Computed values

r2SCAN predicts that MnIn2SnO6 (R3) (+3% biaxial strain in the (10-10) plane, other dimensions held) has a mean distance to the nearest neighbour of 2.122 Å, a shortest distance from Mn to its first shell of neighbours of 2.139 Å and a longest distance from Mn to its first shell of neighbours of 2.450 Å.
r2SCAN gives Li<sub>3</sub>NiH<sub>6</sub> (C2/m, No. 12) (on the lattice of Li3RhH6) a mean distance to the nearest neighbour of 1.707 Å and a mean distance from the Ni site to its 6 nearest neighbours of 1.559 Å.
r2SCAN predicts that Cd<sub>3</sub>Zn<sub>4</sub>S<sub>5</sub>Se<sub>2</sub> (R3m, No. 160) (on the lattice of Mg3Zn4S5Se2) has a mean distance to the nearest neighbour of 2.373 Å and a mean distance from the Cd site to its 4 nearest neighbours of 2.521 Å.
r2SCAN predicts that ScNb<sub>3</sub>Co<sub>8</sub> (R3m, No. 160) (on the lattice of ScZr3Co8) has a mean distance to the nearest neighbour of 2.537 Å and a mean distance from the Nb site to its 16 nearest neighbours of 2.858 Å.
r2SCAN+rVV10 gives PbGe<sub>2</sub>C (P3m1, No. 156) (on the lattice of SnGe2C) a mean distance to the nearest neighbour of 2.223 Å and a mean distance from the Pb site to its 4 nearest neighbours of 2.900 Å.
PBEsol predicts that Na2PdNiO4 (P2/m) (spins up-up-down) has a mean distance to the nearest neighbour of 2.115 Å.
PBEsol predicts that Rb<sub>2</sub>SrZn<sub>2</sub>S<sub>4</sub> (C2/m, No. 12) (on the lattice of Cs2SrZn2S4) has a mean distance to the nearest neighbour of 2.614 Å and a mean distance from the Rb site to its 14 nearest neighbours of 3.747 Å.
HSE06 predicts that Cd3Zn3Se5Te (P3m1) (+1.6% biaxial strain in the (0001) plane, other dimensions held) has a mean distance to the nearest neighbour of 2.565 Å, a shortest distance from Se to its first shell of neighbours of 2.481 Å and a longest distance from Se to its first shell of neighbours of 2.679 Å.
r2SCAN predicts that Au<sub>2</sub>HgSnS<sub>2</sub>Te<sub>2</sub> (Fmm2, No. 42) (remark: doubtful) has a mean distance to the nearest neighbour of 2.566 Å, a lattice constant a of 8.519 Å and a lattice constant c of 12.15 Å.
r2SCAN gives Ca7Sb3O2 (I4/mmm) (on the lattice of Ca7Bi3O2) a mean distance to the nearest neighbour of 2.712 Å and a mean distance from the Sb site to its first shell of neighbours of 3.371 Å.
HSE06 predicts that Pb<sub>4</sub>STe<sub>3</sub> (P4/mmm, No. 123) (+2% uniaxial strain along [001], other dimensions held) has a mean distance to the nearest neighbour of 3.145 Å, a shortest distance from Te to its first shell of neighbours of 3.200 Å and a longest distance from Te to its first shell of neighbours of 3.468 Å.
PBEsol gives FePtPd2 (P3m1) (spins up-up-down-down) a mean distance to the nearest neighbour of 2.623 Å.
HSE06 gives MgCdZnPbS4 (I-4) (on the lattice of MgCdZnHgS4) a mean distance to the nearest neighbour of 2.396 Å and a mean distance from the Pb site to its 4 nearest neighbours of 2.758 Å.
r2SCAN gives ZrNbO4 (R-3m) (remark: doubtful) a mean distance to the nearest neighbour of 2.161 Å and a lattice constant c of 17.40 Å.
r2SCAN predicts that CoNiAgSb<sub>4</sub> (C2/m, No. 12) (+1% biaxial strain in the (010) plane, other dimensions held) has a mean distance to the nearest neighbour of 2.654 Å, a shortest distance from Co to its first shell of neighbours of 2.584 Å and a longest distance from Co to its first shell of neighbours of 2.859 Å.
PBEsol gives BaLa<sub>4</sub>Y<sub>4</sub> (I4/mmm, No. 139) (on the lattice of BaEu4Y4) a mean distance to the nearest neighbour of 3.566 Å and a mean distance from the La site to its 12 nearest neighbours of 3.639 Å.
HSE06 gives Cu<sub>4</sub>AlGa<sub>2</sub>BS<sub>8</sub> (C2, No. 5) (-1.5% biaxial strain in the (001) plane, other dimensions held) a mean distance to the nearest neighbour of 2.151 Å, a shortest distance from B to its first shell of neighbours of 1.945 Å and a longest distance from B to its first shell of neighbours of 1.949 Å.
r2SCAN+rVV10 gives As2WTe3 (P-3m1) (on the lattice of As2SbTe3) a mean distance to the nearest neighbour of 2.807 Å and a mean distance from the W site to its 3 nearest neighbours of 2.618 Å.
HSE06 gives Pb<sub>2</sub>ZnSnS<sub>4</sub> (R-3m, No. 166) (on the lattice of Pb2CdSnS4) a mean distance to the nearest neighbour of 2.860 Å and a mean distance from the Zn site to its 6 nearest neighbours of 2.711 Å.
r2SCAN+rVV10 predicts that GePtS<sub>2</sub>Te<sub>2</sub> (P-3m1, No. 164) (on the lattice of GeSnS2Te2) has a mean distance to the nearest neighbour of 2.579 Å and a mean distance from the Pt site to its 6 nearest neighbours of 2.654 Å.
r2SCAN predicts that Y<sub>3</sub>Rh<sub>2</sub>ZnAu<sub>2</sub> (Ama2, No. 40) (+4.5% shear strain between [100] and [001]) has a mean distance to the nearest neighbour of 2.722 Å, a shortest distance from Au to its first shell of neighbours of 2.751 Å and a longest distance from Au to its first shell of neighbours of 3.266 Å.
r2SCAN gives TiTaNbCo (F-43m) (on the lattice of TiTaMoCo) a mean distance to the nearest neighbour of 2.678 Å and a mean distance from the Nb site to its 8 nearest neighbours of 2.678 Å.
r2SCAN predicts that SnSi<sub>4</sub> (I-4m2, No. 119) (on the lattice of GeSi4) has a mean distance to the nearest neighbour of 2.341 Å and a mean distance from the Sn site to its 4 nearest neighbours of 2.477 Å.
r2SCAN+rVV10 gives NiOBr (Pmmn, No. 59) (on the lattice of TiOBr) a mean distance to the nearest neighbour of 2.164 Å and a mean distance from the Ni site to its 4 nearest neighbours of 2.037 Å.